Within r2SCAN, Cu₂ZnSnS₃Se (space group P1) is found to have a maximum distance from Zn to its first-shell neighbors of 2.446 Å. MgZnSnO₄ (space group Imma) (1.5 GPa) was studied in PBEsol, where its maximum distance from Zn to its first-shell neighbors equals 2.168 Å and its volume change equals -0.995 %. Within PBEsol, Zn2SiGeN4 (space group Pc) (+2% biaxial strain in the (001) plane) is found to have a maximum distance from Zn to its first-shell neighbors of 2.071 Å and a perpendicular strain ε_⊥ along the (001) normal of -1.298 %. ZnSiO3 (space group Imm2) (-2% uniaxial strain along [010]) was studied in PBE, where its maximum distance from Zn to its first-shell neighbors equals 2.044 Å and its mean transverse normal strain equals 0.365 %. Within PBEsol, HgZnPI (space group Pmm2) is found to have a maximum distance from Zn to its first-shell neighbors of 2.320 Å. Within PBE, Li₂Zn₂GaSb (space group Pm) (-3.6% (001) biaxial strain) is found to have a maximum distance from Zn to its first-shell neighbors of 2.917 Å and a perpendicular strain ε_⊥ along the (001) normal of 1.146 %. CdZn₂O₃ (space group Imm2) (+2% (001) biaxial strain) was studied in PBEsol, where its maximum distance from Zn to its first-shell neighbors equals 1.991 Å and its perpendicular strain ε_⊥ along the (001) normal equals -3.337 %. Within PBEsol, Mg₂CdZnO₄ (space group Pm) (+0.8% (001) biaxial strain) is found to have a maximum distance from Zn to its first-shell neighbors of 2.015 Å and a perpendicular strain ε_⊥ along the (001) normal of -0.879 %. Pt3Zn3Sb2 (space group Pmm2) (at 4 GPa) was studied in PBEsol, where its maximum distance from Zn to its first-shell neighbors equals 3.074 Å and its volume change equals -3.168 %. GdPt₂AgZn₂ (space group Imm2) (-2.4% (001) biaxial strain) was studied in PBE, where its maximum distance from Zn to its first-shell neighbors equals 3.173 Å and its perpendicular strain ε_⊥ along the (001) normal equals 2.443 %. Within LDA, CdZnV₂O₇ (space group C2) (+0.75% (001) biaxial strain) is found to have a maximum distance from Zn to its first-shell neighbors of 2.129 Å and a perpendicular strain ε_⊥ along the (001) normal of -0.884 %. Within PBE, MgCd₂Zn₃O₆ (space group C222) (+1% (010) biaxial strain) is found to have a maximum distance from Zn to its first-shell neighbors of 2.035 Å and a perpendicular strain ε_⊥ along the (010) normal of -1.564 %. Within PBEsol, MgZn₆O₇ (space group C2/m) (uniaxially strained by -2.4% along [010]) is found to have a maximum distance from Zn to its first-shell neighbors of 2.172 Å and a mean transverse normal strain of 0.759 %. CdZnSeTe (space group Pmm2) (-2.4% biaxial strain in the (100) plane) was studied in PBE, where its maximum distance from Zn to its first-shell neighbors equals 2.627 Å and its perpendicular strain ε_⊥ along the (100) normal equals 2.124 %. Within r2SCAN, MgZnO₂ (space group C2/m) (10 GPa) is found to have a maximum distance from Zn to its first-shell neighbors of 2.101 Å and a volume change of -4.908 %. Mg6CdZnSe8 (space group Cmmm) (+0.5% biaxial strain in the (100) plane) was studied in LDA, where its maximum distance from Zn to its first-shell neighbors equals 2.705 Å and its perpendicular strain ε_⊥ along the (100) normal equals -0.300 %.